Simulation summary

WC predicts that the point defect Al_Mn^0 in MnPdAl2 [P4/mmm] (simulation box of 32 atoms) has a density of states within about 0.4 eV of the Fermi energy of 0.473 states/eV per atom, a spin polarization near E_F of -17.52 %, a total magnetization of the cell of 15.43 μB and a largest on-site spin moment of 2.411 μB.
r2SCAN predicts that a (101)-oriented PtSi surface [I4/mcm] (8.0-Å-thick slab) has a surface energy γ of 1.52 J m⁻².
r2SCAN gives the point defect Al_In (4-fold site) in ScIn2S4 [Imma] (1 of 8 replaced) an energy of substitution of -1.02 eV.
PBEsol gives a neutral Sb vacancy in La5As4Sb [Immm] (50-atom cell) a density of states within about 0.4 eV of the Fermi energy of 0.233 states/eV per atom.
MACE-MPA-0 (machine-learned potential) predicts that a (100)-oriented SrIn5 surface [Cmmm] (9.4-Å-thick slab) has a surface energy γ of 0.43 J m⁻².
PBEsol gives AuHg2InS4 [Pmn21] a mean atomic volume of 24.5 Å³/atom.
PBEsol predicts that the point defect Ag_Ti in ilmenite-type ZnTiO3 (1 of 8 replaced) has an energy of substitution of 10.83 eV.
PBEsol+D3(BJ) gives a (010)-oriented Mg2Zn3Al2 surface [C2/m] (10.2-Å-thick slab) a density of states within about 0.2 eV of the Fermi energy of 0.438 states/eV per atom.
vdW-DF3-opt2 predicts that Zn2CdInGa2 [P4mm] has a mean atomic volume of 19.4 Å³/atom.
r2SCAN+SOC predicts that Pd3Au3Ag3In4Sn2 [R3] (remark: doubtful: it includes the strain energy of another functional's geometry) has an energy relative to the composition-weighted average of PdAuAgSn2 and PdAuAgIn2 in their P3m1 forms of -19.77 meV per atom.
PBEsol gives a (11-20)-oriented TiTaAlN surface [P-6m2] (4.5-Å-thick slab) a density of states within about 0.2 eV of the Fermi energy of 0.645 states/eV per atom.
HSE06 predicts that the point defect Zn_Hg (site 2 of 3) in Ag4Hg3Sn2Se9 [P1] (1 of 6 replaced) has a computed largest eigenvalue gap in the neighborhood of the Fermi level of 0.789 eV and a computed gap between the highest occupied and lowest unoccupied levels of 0.789 eV.
r2SCAN+rVV10 gives the point defect Sb_i^0 in Ge2BiSb3Te8 [Cm] (vs. pure elements, 42 atoms/cell) a defect formation energy of 2.33 eV.
r2SCAN gives the point defect Al_Ni^0 in ScNi2Al3 [P63/mmc] (vs. pure elements, 48 atoms/cell) a defect formation energy of 1.16 eV.
r2SCAN gives a (001)-oriented Ti8Zn surface [I4/mmm] (3.9-Å-thick slab) (remark: doubtful: the gap is so narrow that the bands may be crossed or inverted) a computed energy band gap of 0.04 eV.
N12 predicts that a (100)-oriented Pt2Ni surface [I4/mmm] (4.1-Å-thick slab) has an electron work function of 4.71 eV.
optB88-vdW predicts that a neutral Sn vacancy (next to 3 Au and 1 Cu) in Au4CuInSn6 [P1] (24-atom cell) has a density of states within about 0.4 eV of the Fermi energy of 0.420 states/eV per atom.
HSE06+D3(BJ) gives the point defect v_S^0 (site 2 of 4) in TaNb2MoS8 [Pmm2] (vs. pure elements, 24 atoms/cell) (remark: doubtful: it includes the strain energy of another functional's geometry) a defect formation energy of 2.85 eV.
Measurements on Fe0.6Ni0.4 (alloy, Fm-3m) find a saturation moment per atom of 1.82 μB. BEEF-vdW predicts that Fe3Ni2 [Pmna] has a net spin moment of 1.83 μB per atom.
PBEsol gives V3Mo3Al [P-1] a density of states within about 0.4 eV of the Fermi energy of 0.834 states/eV per atom.
PBEsol gives CeCu2Si2 [I4/mmm] a formation energy per atom of -0.60 eV atom⁻¹.
rVV10 gives Sn2GeZnO4 [Pm] a compression modulus of 27 GPa.
HSE06 predicts that a (100)-oriented Cd4ZnSTe4 surface [Imm2] (4.4-Å-thick slab) (remark: doubtful: it includes the strain energy of another functional's geometry) has a surface energy γ of 0.20 J m⁻².
TM predicts that the point defect Pt_Nb in double perovskite Sr2AlNbO6 (1 of 4 replaced) (remark: doubtful: it includes the strain energy of another functional's geometry) has an energy of substitution of 9.29 eV.